{"formula": "*CH3NH2 → *CH2NH2 + *H on Mo5Si3(110) (Si-terminated)", "xc": "harmonic transition-state theory on optB88-vdW//rev-vdW-DF2", "remark": "the same calculation in rev-vdW-DF2 missed its lab check on barriers", "log10 of the forward rate constant in s⁻¹ (200 °C)": 2.8, "log10 of the forward rate constant in s⁻¹ (300 °C)": 4.4, "log10 of the forward rate constant in s⁻¹ (400 °C)": 5.5, "log10 of the backward rate constant in s⁻¹ (300 °C, per site at unit coverages)": 2.5, "log10 of the reaction probability per collision from the gas (300 °C)": -3.3}
{"formula": "alpha-Al2O3", "sg": "R-3c", "case": "C on Al's site next to Ge on Al's site, charge +1, spin 1/2, about C3 symmetry, nucleus: C with 3 O at 1.39 Å, part of the defect and with the most spin", "xc": "DFT-HSE06", "principal ¹³C hyperfine value (smallest in size) [MHz]": 301, "principal ¹³C hyperfine value (middle in size) [MHz]": 301, "principal ¹³C hyperfine value (largest in size) [MHz]": 541, "core-polarization part of the isotropic ¹³C hyperfine coupling [MHz]": -87.9}
{"formula": "lone Co adatom on two epitaxial Ag monolayers strained to the in-plane lattice of the underlying Pt(111)", "xc": "transition-state theory on PBEsol", "remark": "not checked against measurements; the added element's arrangement is assumed; only a scale, as the barrier is under 3 kT", "rate per path of hopping in the easiest direction (25 °C) [s⁻¹]": 2.5e+11, "rate per path of hopping in the easiest direction (100 °C) [s⁻¹]": 3.9e+11, "rate per path of hopping in the easiest direction (250 °C) [s⁻¹]": 6.4e+11, "rate per path of hopping in the easiest direction (400 °C) [s⁻¹]": 8.4e+11}
{"formula": "Mo", "sg": "Im-3m", "case": "ordered alloy with Au on 1 of 16 Mo sites, neutral Mo15Au cell of symmetry Pm-3m, in tension along [100], other stresses relaxed", "xc": "DFT-r2SCAN", "strain energy (at 1% tensile strain) [meV/atom]": 1.5, "strain energy (at 2.5% tensile strain) [meV/atom]": 9.0, "strain energy (at 5% tensile strain) [meV/atom]": 33.8, "strain energy (at 7.5% tensile strain) [meV/atom]": 71.2, "strain energy (at 10% tensile strain) [meV/atom]": 117.5, "strain energy (at 11.2% tensile strain) [meV/atom]": 142.5}
{"formula": "the aqueous cleavage of the Si-Si bond of SiH(SiH3)(OH)-SiH3 (a cluster model of silicon) by HF with H3O⁺", "case": "3 further explicit waters, etchant at 1 mol/L, its parts already together, an alternative to the lowest path found, associative path", "xc": "r2SCAN-D4/SMD//B3LYP-D4", "remark": "this method missed its lab check", "Gibbs energy barrier at 25 °C (largest rise from the reactants or any minimum reached first) [kJ/mol]": 113.2}
{"formula": "amorphous In-Ga-Zn oxide (In:Ga:Zn = 5:1:6)", "case": "Zn atom (neighbours O at 1.97, 2.00 and 2.15 Å; H at 1.60 Å; nearest metal Zn at 2.77 Å; 1.6 Å from the defect) at interstitial H (charge -1; as H on metal; nearest metals Zn at 1.6 Å, Zn at 1.7 Å, In at 3.1 Å, In at 3.4 Å and Zn at 3.4 Å)", "xc": "HSE06 ΔSCF on r2SCAN geometries", "remark": "not checked against measurements; a learned potential made the glass; usually not the lowest form at this charge; includes a lasting rearrangement of the glass; without the cell's charged background, about 0.2 eV higher per unit of positive charge", "core-level Zn 2p binding-energy shift (relative to its element's mean in the defect-free film) [eV]": 0.73}
{"formula": "Ba-doped antipolar orthorhombic Pbca Hf0.5Zr0.5O2 with 3.12% Ba on the cation sites and 1.56% charge-compensating O vacancies on the O sites", "case": "on a (111) polar-phase template at +1% epitaxial strain, in its own energetically favored orientation, one Zr16Hf15BaO63 quasirandom configuration", "xc": "r2SCAN+rVV10", "mean Bader charge of Ba [e]": 1.54, "mean Bader charge of Hf [e]": 2.73, "mean Bader charge of Zr [e]": 2.69, "mean Bader charge of O [e]": -1.36}
{"formula": "p(2×2)-O on Ir(111) at a quarter monolayer in fcc hollows", "case": "band of the antisymmetric C-H stretch of CH3 bonded to C (2 modes per cell) at the reacting site after the step Ru(EtCp)2 → C14H17Ru* + H* (Ru(EtCp)2 dissociates at a C-H bond of an ethyl's CH3), 1.0 nm² supercell", "xc": "rev-vdW-DF2", "remark": "such values missed their lab check in r2SCAN+rVV10; the product may have lower forms", "harmonic wavenumber (intensity-weighted mean) [cm-1]": 2998}
{"formula": "SiO2(101) (α-cristobalite, 4.9 single silanols/nm²)", "case": "reaction O-Si(SiCl3)Cl2* + iPrOH → O-Si(SiCl3)Cl(OiPr)* + HCl (co-reactant's ligand exchange; following O-H* + Si2Cl6 → O-Si(SiCl3)Cl2* + HCl; the grafted Si is bonded to one O of the surface; SiCl3 = trichlorosilyl), 1.63 nm² surface cell", "xc": "r2SCAN+rVV10", "remark": "so low a frequency is only rough", "lower bound on the transition state's imaginary frequency [cm-1]": 23}
{"formula": "adsorbed XeF2 on bare Al(111)", "case": "coverage 0.91 per nm², reacted: split into Xe (unbound) and 2 × F (on Al), 2 Xe-F bonds opened", "xc": "r2SCAN+rVV10", "remark": "some Bader basins are ill defined", "net Bader charge on the adsorbate's original atoms [e]": -1.82}
{"formula": "*Al(C2H5)Cl2 → *Al(C2H5)Cl + *Cl on Ni2Al3(10-11) (Al-terminated)", "xc": "rev-vdW-DF2", "remark": "this method puts whole depositions too far uphill", "reaction energy (each species adsorbed separately) [eV]": 0.16}
{"formula": "clean NiO(100)", "case": "ligand transfer O* + CCl4 → O-CCl3* + Cl*, which hands Cl to a top Ni atom (originally bonded to 5 O), surface unit cell of 1.38 nm²", "xc": "HSE06-D3(BJ)//r2SCAN+rVV10", "remark": "not checked against measurements; a spin crossing wasn't calculated; its electronic state is in doubt; other bonds change too", "activation barrier (from the adsorbed state) [eV]": 2.42, "transition-state energy (relative to the separated reactants) [eV]": 1.68, "reverse barrier [eV]": 2.01, "overall barrier (largest rise from any state to a later one) [eV]": 2.42}
{"formula": "monoclinic HfO2", "sg": "P21/c", "case": "Re on Hf's site, in the growth that favours it most, with chemical potentials relative to the elements of 0 eV for Re and -6.48 eV for Hf", "xc": "r2SCAN with HSE06 band edges", "remark": "not checked against measurements", "formation energy with Fermi level at valence band top (charge -4) [eV]": 20.33}
{"formula": "SiH2Cl2* scission to SiH2Cl* + Cl* on Si-terminated IrSi (011) (axis convention b < a < c) precovered by 7.6 Si nm⁻²", "case": "1.57 nm² surface supercell", "xc": "rev-vdW-DF2", "remark": "not checked against measurements; the surface itself rearranges", "reaction energy (each species adsorbed separately) [eV]": -0.92}
{"formula": "Sc-doped polar orthorhombic (Pca2_1) ZrO2 with Sc on 6.25% of cation sites, compensating vacancies on 1.56% and uncompensated vacancies on 3.12% of the O sites", "case": "zero pressure, single Zr30Sc2O61 SQS realization, uniform (no nucleation or domain walls) switching through the tetragonal phase", "xc": "r2SCAN+rVV10", "remark": "this method missed its lab check; probably an upper bound; real films switch at far lower fields", "intrinsic coercive field from the path's steepest slope (forward) [MV/cm]": 7.2, "intrinsic coercive field from the path's steepest slope (backward) [MV/cm]": 6.9}
{"formula": "oxygen vacancy near the a-Y2O3/a-SiO2 interface", "case": "d = 3.0 Å from interface 1 into a-SiO2, local coordination 2 × Si, E_F = E_V (a-Y2O3), μ ref. O2 molecule", "xc": "DFT-r2SCAN", "remark": "one site in one model; a nearby site is lower; a lower state of another sort isn't counted; includes a wider rearrangement of the stack; not converged with the cell's size; not checked against measurements", "formation energy (charge +2) [eV]": 2.48}